Simulation summary

BaCuAgSnGe (space group Imm2); HSEsol; volume 22.8 Å³ per atom
SbRh3 (space group Pm-3m), on the lattice of VRh3; DFT-HSE06; calculated band gap 0.00 eV
Ti2RuCu (space group Fm-3m); vdW-DF2; density of states within about 0.2 eV of the Fermi level 0.922 states/eV per atom; mean Fermi velocity 2.738 10⁵ m/s
BaMgCu (space group P4/nmm); DFT-PBEsol; lowest optical phonon at the zone centre (negative if imaginary) 50.11 cm⁻¹